Computed values

Calculations on an In atom (bonded to 6 O at 2.07 to 2.38 Å) (the higher in coupling of 2 such) in a-In-Zn-O (cation ratio In:Zn = 2:1) (quenched sample no. 7, free of defects) with LAK on r2SCAN geometries (remark: such values missed their lab check, which had only other elements; a learned potential made the glass; the sign means little, as η is near 1) yield a quadrupole coupling C_Q of ¹¹⁵In of 245 MHz. Calculations on an In atom (bonded to 6 O; to 5 O without the defect; 3.84 Å from the defect) at an O vacancy holding one H (charge -1; as H on metal; the missing O was bonded to 1 In and 2 Ga; nearest metals Ga at 1.8 Å, Ga at 2.0 Å, In at 2.4 Å, Ga at 2.8 Å and In at 3.1 Å) in a-In-Ga-O (cation ratio In:Ga = 2:1) with LAK on r2SCAN geometries (remark: such values missed their lab check, which had only other elements; a learned potential made the glass; it may ionize in a larger cell; metals trap two of the electrons, and in HSE06 such forms are almost never as stable as charge +1) yield a quadrupole coupling C_Q of ¹¹⁵In of 304 MHz.